Relaxed structures from a DFT study of interstitial Co at the 30° Shockley partial in Ge (Fd-3m)

They can include metastable forms and reference structures, such as a clean host or a free molecule. Learned potentials proposed many of the starting structures, and made any amorphous part.

The defect in the dipole's cell (CoGe576, charge +1, net moment 2 μB), relaxed in r2SCAN:
577
Lattice="21.4749 -19.7064 0.976 20.3655 19.7064 -0.8394 0 0 16.0607" pbc="T T T"
Ge 12.516 9.42 -0.336
Ge 28.771 10.256 -0.283
Ge 17.224 6.145 -0.164
Ge 26.492 6.967 -0.197
Ge 26.472 9.416 -0.201
Ge 14.855 10.234 -0.214
Ge 14.884 12.703 -0.188
Ge 21.938 2.864 -0.059
Ge 17.277 3.687 -0.097
Ge 24.24 3.692 -0.092
Ge 24.186 6.145 -0.141
Ge 19.545 6.959 -0.136
Ge 19.527 9.417 -0.149
Ge 21.846 10.235 -0.147
Ge 21.854 12.693 -0.114
Ge 17.223 13.516 -0.123
Ge 24.169 13.514 -0.143
Ge 24.206 15.97 -0.075
Ge 17.283 15.977 -0.043
Ge 19.623 16.808 -0.02
Ge 15.197 0.404 0.07
Ge 22.036 0.409 0.052
Ge 26.872 -2.851 0.242
Ge 12.932 -0.43 0.151
Ge 12.968 -2.9 0.284
Ge 29.327 -6.952 0.421
Ge 31.696 -3.606 0.434
Ge 10.747 -6.301 0.458
Ge 31.664 -6.105 0.533
Ge 10.739 -3.895 0.458
Ge 8.41 -7.02 0.583
Ge 6.142 -2.895 0.702
Ge 34.057 -2.829 0.886
Ge 6.202 -0.41 0.878
Ge 3.946 0.428 0.977
Ge 41.294 -0.425 1.112
Ge 39.009 0.418 1.173
Ge 4.232 2.886 1.203
Ge 34.269 -0.38 1.344
Ge 6.602 3.686 1.282
Ge 6.647 6.153 1.368
Ge 34.565 3.769 1.493
Ge 34.584 6.209 1.536
Ge 8.997 6.936 1.579
Ge 11.349 10.264 1.643
Ge 32.258 3.001 1.706
Ge 13.712 6.135 1.746
Ge 29.959 7.016 1.666
Ge 29.944 9.455 1.693
Ge 9.598 -0.653 1.793
Ge 11.433 2.81 1.752
Ge 13.753 3.67 1.83
Ge 27.702 3.711 1.842
Ge 27.666 6.167 1.801
Ge 16.04 6.958 1.827
Ge 16.031 9.422 1.808
Ge 25.313 10.229 1.817
Ge 25.314 12.679 1.844
Ge 18.455 2.863 1.935
Ge 25.411 2.875 1.918
Ge 20.767 3.683 1.938
Ge 20.711 6.139 1.881
Ge 23.024 6.957 1.868
Ge 23.003 9.411 1.857
Ge 18.359 10.237 1.855
Ge 18.377 12.698 1.888
Ge 20.703 13.518 1.903
Ge 30.091 -0.373 1.967
Ge 25.539 0.42 1.98
Ge 20.754 15.976 1.979
Ge 23.076 16.807 1.958
Ge 16.283 -0.42 2.131
Ge 23.241 -0.411 2.051
Ge 11.747 0.383 2.132
Ge 18.582 0.409 2.087
Ge 18.766 -16.815 2.192
Ge 21.089 -15.986 2.172
Ge 21.138 -13.527 2.247
Ge 21.055 -3.692 2.205
Ge 16.418 -2.875 2.223
Ge 23.365 -2.865 2.193
Ge 16.527 -12.687 2.304
Ge 23.465 -12.71 2.263
Ge 16.524 -10.236 2.33
Ge 23.479 -10.248 2.294
Ge 18.836 -9.42 2.291
Ge 25.809 -9.437 2.342
Ge 18.809 -6.966 2.277
Ge 25.796 -6.972 2.317
Ge 14.172 -6.164 2.345
Ge 21.123 -6.148 2.264
Ge 14.126 -3.71 2.29
Ge 28.061 -3.699 2.283
Ge 32.244 0.643 2.349
Ge 28.132 -6.167 2.412
Ge 9.581 -3.01 2.432
Ge 30.422 -2.835 2.366
Ge 30.495 -10.284 2.509
Ge 11.897 -9.458 2.454
Ge 11.881 -7.019 2.478
Ge 32.85 -6.956 2.576
Ge 7.255 -6.216 2.611
Ge 7.277 -3.778 2.655
Ge 35.197 -6.168 2.786
Ge 7.577 0.374 2.802
Ge 35.246 -3.701 2.875
Ge 37.614 -2.896 2.951
Ge 2.83 -0.427 2.978
Ge 0.547 0.416 3.039
Ge 37.894 -0.437 3.175
Ge 35.637 0.404 3.273
Ge 7.8 2.822 3.271
Ge 35.701 2.889 3.446
Ge 10.176 6.079 3.624
Ge 33.436 7.02 3.565
Ge 10.171 3.582 3.685
Ge 31.128 3.905 3.688
Ge 31.098 6.311 3.689
Ge 12.511 6.935 3.726
Ge 12.518 9.419 3.681
Ge 28.789 10.239 3.732
Ge 26.502 6.972 3.819
Ge 26.478 9.423 3.814
Ge 14.854 10.238 3.803
Ge 14.878 12.71 3.834
Ge 28.882 0.516 3.936
Ge 14.947 2.854 3.883
Ge 28.875 2.983 3.874
Ge 17.269 3.68 3.921
Ge 24.247 3.688 3.926
Ge 17.217 6.139 3.853
Ge 24.197 6.143 3.873
Ge 19.539 6.957 3.88
Ge 19.525 9.416 3.864
Ge 21.845 10.236 3.868
Ge 21.861 12.694 3.898
Ge 17.217 13.518 3.9
Ge 24.179 13.515 3.869
Ge 24.226 15.974 3.935
Ge 21.945 2.866 3.955
Ge 17.271 15.979 3.985
Ge 19.608 16.808 4.003
Ge 19.789 -0.413 4.084
Ge 26.615 -0.395 4.051
Ge 15.071 0.401 4.119
Ge 22.086 0.412 4.059
Ge 22.22 -16.818 4.172
Ge 17.638 -15.978 4.225
Ge 24.559 -15.988 4.195
Ge 17.589 -3.695 4.23
Ge 24.484 -3.717 4.248
Ge 19.891 -2.867 4.202
Co 29.042 -1.912 4.209
Ge 12.764 -0.456 4.23
Ge 17.671 -13.522 4.292
Ge 24.618 -13.527 4.274
Ge 19.987 -12.702 4.264
Ge 26.959 -12.719 4.341
Ge 19.991 -10.244 4.295
Ge 15.37 -9.418 4.348
Ge 22.312 -9.43 4.299
Ge 15.345 -6.97 4.34
Ge 22.284 -6.972 4.284
Ge 24.613 -6.173 4.314
Ge 17.65 -6.148 4.286
Ge 12.97 -2.903 4.307
Ge 26.801 -2.895 4.267
Ge 13.071 -10.257 4.43
Ge 26.984 -10.249 4.365
Ge 29.34 -6.964 4.442
Ge 29.326 -9.446 4.488
Ge 10.7 -6.172 4.483
Ge 31.674 -6.112 4.544
Ge 10.682 -3.709 4.49
Ge 31.707 -3.616 4.488
Ge 8.406 -7.02 4.6
Ge 6.185 -2.925 4.708
Ge 6.399 -0.459 4.824
Ge 34.093 -2.847 4.883
Ge 4.098 0.407 4.941
Ge 32.302 0.639 4.904
Ge 41.228 -0.426 5.172
Ge 38.943 0.416 5.246
Ge 4.255 2.876 5.207
Ge 34.445 -0.414 5.255
Ge 6.616 3.677 5.277
Ge 6.657 6.147 5.373
Ge 34.589 3.775 5.476
Ge 34.591 6.213 5.547
Ge 32.293 2.987 5.6
Ge 9.002 6.934 5.59
Ge 29.954 7.022 5.738
Ge 29.943 9.459 5.737
Ge 11.348 10.264 5.658
Ge 11.402 2.792 5.782
Ge 13.701 6.122 5.767
Ge 27.658 6.174 5.828
Ge 16.033 6.949 5.844
Ge 16.028 9.415 5.821
Ge 25.312 10.226 5.833
Ge 30.28 -0.393 5.93
Ge 18.46 2.864 5.947
Ge 25.405 2.869 5.943
Ge 13.736 3.651 5.851
Ge 27.69 3.721 5.889
Ge 20.713 6.14 5.893
Ge 23.026 6.957 5.879
Ge 23.001 9.41 5.87
Ge 18.359 10.231 5.869
Ge 18.382 12.692 5.9
Ge 25.308 12.675 5.865
Ge 20.708 13.516 5.915
Ge 20.77 3.684 5.952
Ge 20.763 15.975 5.987
Ge 23.088 16.808 5.964
Ge 16.321 -0.421 6.096
Ge 23.219 -0.412 6.101
Ge 18.61 0.41 6.07
Ge 25.513 0.412 6.083
Ge 18.755 -16.816 6.217
Ge 21.08 -15.984 6.195
Ge 21.05 -3.694 6.227
Ge 16.423 -2.876 6.23
Ge 23.357 -2.864 6.25
Ge 21.134 -13.524 6.266
Ge 16.532 -12.684 6.314
Ge 23.461 -12.702 6.282
Ge 16.525 -10.234 6.346
Ge 23.481 -10.24 6.311
Ge 18.837 -9.419 6.308
Ge 18.807 -6.965 6.298
Ge 25.808 -6.961 6.341
Ge 21.12 -6.149 6.286
Ge 14.132 -3.713 6.311
Ge 28.125 -3.664 6.338
Ge 11.572 0.356 6.255
Ge 11.898 -9.461 6.442
Ge 25.814 -9.428 6.361
Ge 11.886 -7.025 6.441
Ge 14.178 -6.167 6.353
Ge 28.147 -6.143 6.41
Ge 30.483 -2.828 6.448
Ge 30.496 -10.286 6.527
Ge 32.845 -6.955 6.599
Ge 7.247 -6.222 6.632
Ge 9.548 -2.999 6.582
Ge 7.253 -3.786 6.704
Ge 35.188 -6.162 6.812
Ge 35.231 -3.692 6.913
Ge 2.899 -0.424 6.935
Ge 7.39 0.412 6.926
Ge 37.59 -2.885 6.977
Ge 0.614 0.417 7.008
Ge 37.743 -0.416 7.238
Ge 9.527 -0.647 7.256
Ge 7.764 2.845 7.305
Ge 35.442 0.452 7.358
Ge 35.658 2.918 7.474
Ge 10.167 6.083 7.644
Ge 33.435 7.013 7.579
Ge 10.153 3.589 7.707
Ge 31.159 3.703 7.688
Ge 31.141 6.167 7.695
Ge 12.506 6.936 7.743
Ge 12.517 9.419 7.696
Ge 28.771 10.256 7.749
Ge 26.49 6.97 7.841
Ge 26.471 9.418 7.831
Ge 14.855 10.233 7.816
Ge 14.885 12.703 7.844
Ge 29.055 0.439 7.938
Ge 14.963 2.853 7.894
Ge 28.873 2.891 7.872
Ge 17.276 3.687 7.934
Ge 24.239 3.687 7.945
Ge 17.224 6.145 7.867
Ge 24.187 6.142 7.889
Ge 19.545 6.959 7.894
Ge 19.526 9.417 7.881
Ge 21.846 10.235 7.884
Ge 21.854 12.693 7.916
Ge 17.223 13.516 7.908
Ge 24.169 13.514 7.887
Ge 21.937 2.863 7.974
Ge 17.284 15.977 7.989
Ge 24.205 15.971 7.955
Ge 19.623 16.808 8.01
Ge 19.742 -0.416 8.112
Ge 26.754 -0.41 8.059
Ge 15.197 0.405 8.1
Ge 22.039 0.408 8.089
Ge 22.235 -16.817 8.179
Ge 17.618 -15.982 8.246
Ge 24.573 -15.99 8.199
Ge 17.58 -3.694 8.249
Ge 19.881 -2.87 8.222
Ge 12.932 -0.43 8.182
Ge 17.662 -13.523 8.311
Ge 24.626 -13.529 8.282
Ge 19.981 -12.703 8.282
Ge 19.993 -10.245 8.311
Ge 22.314 -9.426 8.316
Ge 22.296 -6.967 8.299
Ge 24.619 -6.152 8.328
Ge 17.638 -6.149 8.304
Ge 24.568 -3.693 8.258
Ge 12.968 -2.9 8.315
Ge 26.888 -2.856 8.295
Ge 26.966 -12.726 8.351
Ge 26.987 -10.254 8.38
Ge 13.051 -10.245 8.446
Ge 15.361 -9.428 8.365
Ge 15.332 -6.977 8.358
Ge 29.324 -9.438 8.503
Ge 29.331 -6.952 8.46
Ge 10.747 -6.301 8.489
Ge 10.739 -3.895 8.489
Ge 8.41 -7.02 8.614
Ge 31.672 -6.113 8.571
Ge 31.704 -3.623 8.552
Ge 6.141 -2.895 8.732
Ge 34.063 -2.834 8.926
Ge 6.202 -0.41 8.908
Ge 3.946 0.428 9.007
Ge 41.294 -0.425 9.141
Ge 39.01 0.418 9.203
Ge 4.232 2.886 9.234
Ge 6.601 3.686 9.313
Ge 34.267 -0.383 9.38
Ge 6.647 6.153 9.399
Ge 34.566 3.772 9.525
Ge 34.586 6.21 9.568
Ge 8.996 6.938 9.61
Ge 32.261 3.003 9.745
Ge 29.958 7.013 9.699
Ge 29.943 9.452 9.723
Ge 11.35 10.26 9.677
Ge 9.598 -0.653 9.823
Ge 11.433 2.809 9.783
Ge 13.712 6.135 9.777
Ge 27.667 6.157 9.83
Ge 16.031 9.422 9.839
Ge 25.313 10.231 9.849
Ge 13.753 3.67 9.861
Ge 27.709 3.701 9.886
Ge 20.711 6.139 9.911
Ge 16.04 6.958 9.858
Ge 23.024 6.957 9.898
Ge 23.002 9.411 9.887
Ge 18.359 10.237 9.885
Ge 18.377 12.698 9.919
Ge 25.313 12.68 9.875
Ge 20.703 13.518 9.934
Ge 30.096 -0.392 10.033
Ge 25.541 0.415 10.044
Ge 18.455 2.863 9.966
Ge 25.415 2.87 9.95
Ge 20.766 3.683 9.969
Ge 20.754 15.976 10.01
Ge 23.076 16.807 9.988
Ge 23.245 -0.417 10.085
Ge 18.582 0.409 10.117
Ge 18.766 -16.816 10.223
Ge 21.089 -15.986 10.202
Ge 21.065 -3.691 10.235
Ge 23.378 -2.871 10.24
Ge 16.283 -0.42 10.161
Ge 11.747 0.383 10.162
Ge 21.138 -13.527 10.277
Ge 16.528 -12.685 10.335
Ge 23.465 -12.71 10.293
Ge 23.479 -10.248 10.325
Ge 18.837 -9.419 10.321
Ge 18.811 -6.965 10.308
Ge 21.124 -6.147 10.297
Ge 14.125 -3.711 10.321
Ge 28.086 -3.684 10.346
Ge 16.417 -2.875 10.254
Ge 16.525 -10.236 10.361
Ge 25.809 -9.436 10.374
Ge 25.797 -6.972 10.353
Ge 14.172 -6.165 10.375
Ge 28.126 -6.15 10.435
Ge 30.403 -2.818 10.441
Ge 32.243 0.645 10.379
Ge 30.494 -10.282 10.542
Ge 11.896 -9.459 10.485
Ge 11.881 -7.02 10.509
Ge 9.581 -3.01 10.463
Ge 32.852 -6.962 10.614
Ge 7.255 -6.216 10.641
Ge 7.276 -3.778 10.685
Ge 35.198 -6.169 10.818
Ge 7.577 0.374 10.832
Ge 35.253 -3.702 10.912
Ge 37.617 -2.896 10.984
Ge 2.83 -0.426 11.008
Ge 0.546 0.416 11.069
Ge 37.896 -0.437 11.205
Ge 35.641 0.402 11.303
Ge 7.8 2.822 11.302
Ge 35.701 2.888 11.478
Ge 33.431 7.014 11.595
Ge 10.171 3.582 11.716
Ge 31.099 3.889 11.717
Ge 10.176 6.079 11.655
Ge 31.093 6.295 11.718
Ge 12.518 9.418 11.714
Ge 12.511 6.934 11.758
Ge 26.504 6.97 11.846
Ge 26.478 9.421 11.843
Ge 14.854 10.238 11.835
Ge 28.789 10.238 11.762
Ge 14.948 2.854 11.913
Ge 28.87 2.894 11.889
Ge 17.217 6.139 11.883
Ge 24.198 6.143 11.902
Ge 19.539 6.957 11.91
Ge 19.525 9.416 11.895
Ge 21.845 10.236 11.898
Ge 14.878 12.71 11.865
Ge 21.86 12.694 11.928
Ge 17.217 13.517 11.931
Ge 24.178 13.516 11.9
Ge 28.901 0.423 12.009
Ge 21.946 2.864 11.985
Ge 17.269 3.679 11.952
Ge 24.248 3.688 11.954
Ge 17.274 15.978 12.017
Ge 24.225 15.974 11.965
Ge 19.61 16.808 12.034
Ge 19.788 -0.414 12.114
Ge 26.638 -0.414 12.096
Ge 15.072 0.401 12.149
Ge 22.084 0.41 12.088
Ge 22.22 -16.818 12.202
Ge 24.56 -15.988 12.226
Ge 19.893 -2.869 12.23
Ge 17.637 -15.979 12.256
Ge 17.672 -13.522 12.323
Ge 24.619 -13.527 12.305
Ge 19.987 -12.702 12.295
Ge 19.992 -10.244 12.325
Ge 22.312 -9.428 12.329
Ge 22.29 -6.97 12.314
Ge 24.611 -6.156 12.342
Ge 17.65 -6.149 12.316
Ge 17.591 -3.696 12.26
Ge 24.555 -3.698 12.272
Ge 12.969 -2.903 12.337
Ge 26.868 -2.862 12.307
Ge 12.764 -0.456 12.26
Ge 26.959 -12.717 12.371
Ge 26.985 -10.247 12.396
Ge 15.367 -9.421 12.378
Ge 15.344 -6.971 12.37
Ge 13.068 -10.262 12.46
Ge 29.325 -9.435 12.519
Ge 29.336 -6.952 12.469
Ge 10.699 -6.172 12.513
Ge 10.681 -3.71 12.521
Ge 31.692 -3.603 12.511
Ge 8.406 -7.021 12.63
Ge 31.674 -6.098 12.572
Ge 6.184 -2.925 12.738
Ge 34.081 -2.854 12.911
Ge 6.399 -0.458 12.854
Ge 32.314 0.64 12.944
Ge 4.097 0.407 12.971
Ge 41.229 -0.426 13.203
Ge 4.254 2.876 13.237
Ge 34.45 -0.421 13.282
Ge 38.944 0.416 13.276
Ge 6.616 3.677 13.307
Ge 6.657 6.148 13.402
Ge 34.588 3.78 13.505
Ge 32.293 2.991 13.621
Ge 34.593 6.216 13.576
Ge 9.002 6.936 13.62
Ge 11.346 10.267 13.689
Ge 11.402 2.792 13.813
Ge 13.701 6.122 13.798
Ge 29.953 7.02 13.765
Ge 29.943 9.457 13.766
Ge 30.266 -0.364 13.934
Ge 13.736 3.651 13.882
Ge 27.699 3.711 13.889
Ge 20.714 6.14 13.923
Ge 27.66 6.164 13.852
Ge 16.033 6.949 13.874
Ge 23.026 6.957 13.908
Ge 16.029 9.415 13.852
Ge 23.001 9.411 13.9
Ge 18.359 10.231 13.9
Ge 25.312 10.225 13.862
Ge 18.382 12.692 13.931
Ge 25.308 12.675 13.895
Ge 20.708 13.516 13.946
Ge 18.46 2.864 13.978
Ge 25.408 2.874 13.971
Ge 20.77 3.684 13.98
Ge 20.764 15.975 14.018
Ge 23.088 16.808 13.995
Ge 16.321 -0.421 14.127
Ge 23.215 -0.418 14.129
Ge 18.609 0.41 14.098
Ge 25.501 0.419 14.089
Ge 18.755 -16.816 14.247
Ge 21.08 -15.984 14.225
Ge 21.133 -13.525 14.296
Ge 16.533 -12.682 14.344
Ge 23.46 -12.704 14.312
Ge 23.479 -10.242 14.341
Ge 18.837 -9.418 14.338
Ge 18.808 -6.965 14.327
Ge 21.121 -6.148 14.314
Ge 14.133 -3.714 14.341
Ge 21.058 -3.692 14.252
Ge 28.098 -3.666 14.35
Ge 16.424 -2.877 14.259
Ge 23.367 -2.871 14.253
Ge 11.572 0.356 14.285
Ge 16.526 -10.233 14.376
Ge 25.811 -9.429 14.39
Ge 25.803 -6.963 14.364
Ge 14.178 -6.167 14.383
Ge 28.135 -6.137 14.442
Ge 30.427 -2.797 14.423
Ge 11.897 -9.462 14.472
Ge 11.886 -7.026 14.472
Ge 30.495 -10.283 14.554
Ge 32.841 -6.952 14.623
Ge 9.547 -2.999 14.612
Ge 7.247 -6.223 14.662
Ge 7.253 -3.786 14.734
Ge 35.186 -6.162 14.842
Ge 35.23 -3.691 14.936
Ge 37.59 -2.885 15.007
Ge 2.899 -0.424 14.966
Ge 0.613 0.417 15.04
Ge 7.39 0.412 14.957
Ge 9.527 -0.647 15.287
Ge 37.745 -0.416 15.27
Ge 7.763 2.845 15.336
Ge 35.444 0.452 15.382
Ge 35.658 2.918 15.5
Ge 33.434 7.015 15.608
Ge 10.153 3.589 15.737
Ge 31.157 3.705 15.71
Ge 10.167 6.083 15.673
Ge 31.141 6.168 15.723
Ge 12.505 6.937 15.773
Ge 29.049 0.456 15.939
Ge 14.963 2.853 15.925
Ge 28.868 2.904 15.891
Ge 19.739 -0.416 16.142
Ge 26.75 -0.404 16.061
Ge 22.235 -16.817 16.21
Ge 24.573 -15.99 16.23
Ge 19.882 -2.87 16.246
Ge 17.617 -15.981 16.276
Ge 17.662 -13.523 16.34
Ge 24.625 -13.529 16.312
Ge 19.981 -12.703 16.312
Ge 19.992 -10.245 16.341
Ge 22.313 -9.427 16.345
Ge 22.294 -6.967 16.327
Ge 17.638 -6.149 16.333
Ge 17.581 -3.694 16.278
Ge 24.558 -3.693 16.278
Ge 26.966 -12.725 16.381
Ge 26.986 -10.253 16.408
Ge 15.361 -9.427 16.395
Ge 15.332 -6.977 16.388
Ge 24.618 -6.152 16.353
Ge 13.051 -10.244 16.476
Ge 29.324 -9.438 16.532
